Calculated properties

| formula | space group | case | theory | remark | surface energy [J/m2] |
|---|---|---|---|---|---|
| Ga3Re(NO2)4(NO3)16(10-1) surface | P1 | - | r²SCAN+rVV10 | perhaps lowered by a distortion | 0.18 |
| Pr3BiO6(111) surface | Ia-3 | - | r²SCAN | - | 0.69 |
| Sc5HfN4(001) surface | C2/m | - | r²SCAN | - | 1.80 |
| Ce3Bi2S(11-21) surface | P-3m1 | - | r²SCAN | - | 0.90 |
| Sc3BO6(110) surface | Pnma | - | r²SCAN | - | 1.44 |
| Mg2ZnSeS2 | Cmc21 | (110) surface | r²SCAN | - | 0.50 |
| Zn16W7MoO32(110) surface | C2 | - | r²SCAN+U | - | 0.41 |
| Mo2NiP | P21/m | (012) surface, no spin | r²SCAN | perhaps lowered by a distortion | 1.85 |
| Zn8In8Al7BO32(102) surface | Fmm2 | - | r²SCAN | - | 1.30 |
| Mg2Si5N8(101) surface | Pmn2_1 | - | r²SCAN | may be polar | 2.19 |
| Mo6Fe3NiN2(11-1) surface | P2_1 | - | r²SCAN | - | 2.69 |
| Ag8In7NbTe8Se8(001) surface | C2 | - | r²SCAN+rVV10 | - | 0.52 |
| Sn2NbSb(PO4)6(10-11) surface | R3 | - | r²SCAN | - | 1.20 |
| NaAu2Al2(100) surface | P4/nmm | - | r²SCAN | perhaps lowered by a distortion | 0.80 |
| ZrVW(013) surface | Imma | - | r²SCAN | - | 2.49 |
| Sr2Zn2As3(111) surface | C2/m | - | r²SCAN | - | 0.56 |